First-principles data

Formula & System & Method & Remark & q at E_F of the electrode [e] \\
\hline
H-for-O substitution in the amorphous Al2O3 layer of an Ru(0001)-electrode stack & 8.1 Å from the electrode's outer plane at interface 1, in the amorphous Al2O3, at a site bonded to 3 Al, 10.5×10¹³ per cm² & r²SCAN & one site in one model; includes another atom's leaving its site; the charge is unsure & 1 \\